First-principles data

When a gain peak (mostly the O-H stretch of hydrogen-bonded OH bonded to Si; the higher in wavenumber of 2 such) in the infrared difference spectrum (after less before, reacting groups only, field normal to the surface, 20 cm-1 line width) of the step Al-O-H* + Hf(NMe2)4 → Al-O-Hf(NMe2)3* + HNMe2 (earlier: AlMe3 monomer binds at O-H and loses Me as CH4, then H2O replaces the grafted group's Me with OH, releasing CH4 (twice)) on (101) surface of α-cristobalite SiO2 with 4.9 Q³ silanols/nm² (computational cell 1.6 nm² in area) is calculated with r2SCAN+rVV10 (remark: such values missed their lab check in r2SCAN+rVV10; the product may have lower forms), the harm. freq. is 3160 1/cm.